{"formula": "orthorhombic Hg2CdSSe2(100)", "sg": "Cmc21, no. 36", "case": "slab thickness = 12.8 Å", "xc": "PBEsol", "calculated energy band gap [eV]": 0.76}